| Compound | System | Method | Remark | Energy of the crystal that it was cut from relative to the bulk monoclinic (P21/c) phase [meV per cation] |
|---|---|---|---|---|
| free-standing (001) slab of nonpolar orthorhombic (Pbcn) ZrO2 with 6 cation layers | indexed with a = 5.0 Å, b = 5.6 Å, c = 5.2 Å, coverage of 1 H2O per 28 Å² on each surface | HSE06 on r2SCAN+rVV10 geometries | not checked against measurements | 112.1 |
| isolated slab with 6 metal-atom layers built from bulk ferroelectric Pca21 HfO2 in the (001) orientation | polar c axis, 2 HF adsorbed on each surface per 26 Å² cell, surfaces labeled by the as-cut polarization | PBEsol on r2SCAN+rVV10 geometries | not checked against measurements | 60.0 |
| substrate-free Hf0.5Zr0.5O2 film 8 cation layers thick, cut parallel to the (110) plane of the tetragonal P42/nmc crystal | Miller indices referred to a 3.6 × 3.6 × 5.2 Å cell, alternating Hf and Zr planes, 2 H2O adsorbed per 26 Å² cell on each surface | PBEsol on r2SCAN+rVV10 geometries | not checked against measurements | 106.6 |